{"formula": "wurtzite GaN", "sg": "P6_3mc", "case": "substitutional As impurity at the N site adjacent to a substitutional As impurity at the N site, charge +1, spin 1/2, about Cs symmetry, nucleus: N with 4 Ga at 1.92 to 1.96 Å, 3.32 Å from the atom with the most spin, mean of 2 alike", "xc": "HSE06", "¹⁴N HFC principal value Aii (lowest in magnitude) [MHz]": 7.58, "¹⁴N principal hyperfine coupling constant (middle by magnitude) [MHz]": 7.61, "largest-magnitude principal component of the nitrogen-14 hyperfine interaction [MHz]": 16.4, "core-polarization contribution to the ¹⁴N isotropic hyperfine coupling constant [MHz]": -2.90}